Formula & Method & Remark & Static dielectric constant ε$_0$ \\
\hline
amorphous Si$_{37}$Al$_{1.9}$O$_{29.3}$N$_{31.7}$ & DFT-r2SCAN & a learned potential made the glass & 6.131 \\
amorphous Hf$_{32.6}$Sr$_{4.4}$O$_{49.8}$N$_{13.2}$ & DFT-r2SCAN & a learned potential made the glass & 21.258 \\
amorphous Al$_{22.2}$Hf$_{17.4}$O$_{44.7}$N$_{15.7}$ & DFT-r2SCAN & a learned potential made the glass & 14.701 \\
amorphous Si79La21 oxynitride with 21% N & DFT-r2SCAN & a learned potential made the glass & 9.780 \\
amorphous Ta$_{19.8}$Hf$_{6.8}$Nb$_3$O$_{70.5}$ & DFT-r2SCAN & a learned potential made the glass & 18.390 \\
amorphous SnGeTeSe (atomic ratio Sn:Ge:Te:Se = 13:41:19:27) & DFT-r2SCAN & a learned potential made the glass & 29.958 \\
amorphous Si67La23B5Mg5 oxide & DFT-r2SCAN & a learned potential made the glass & 8.011 \\
amorphous Zn$_{21.8}$Ge$_{12.2}$In$_8$O$_{58.1}$ & DFT-r2SCAN & a learned potential made the glass & 11.305 \\
amorphous Zr$_{23.7}$Al$_{6.2}$Ti$_{4.5}$O$_{65.6}$ & DFT-r2SCAN & a learned potential made the glass & 21.745 \\
amorphous GeAsTe (atomic ratio Ge:As:Te = 15:16:69) & DFT-r2SCAN & a learned potential made the glass & 25.319 \\
amorphous Ge$_{22}$Nb$_{8.3}$Ti$_{1.6}$O$_{68.1}$ & DFT-r2SCAN & a learned potential made the glass & 9.747 \\
amorphous AsTeSe (atomic ratio As:Te:Se = 13:31:56) & r2SCAN+rVV10 & a learned potential made the glass & 22.9 \\
amorphous Al$_{23.9}$Si$_{13.4}$O$_{62.7}$ & DFT-r2SCAN & a learned potential made the glass & 6.740 \\
amorphous GeSiTeSe (atomic ratio Ge:Si:Te:Se = 25:26:25:24) & DFT-r2SCAN & a learned potential made the glass & 13.645 \\
amorphous Hf$_{19.9}$Al$_{7.7}$Sc$_{5.5}$Mg$_{3.7}$O$_{63.2}$ & DFT-r2SCAN & a learned potential made the glass & 17.550 \\
amorphous Zn71Si29 oxide & DFT-r2SCAN & a learned potential made the glass & 9.417 \\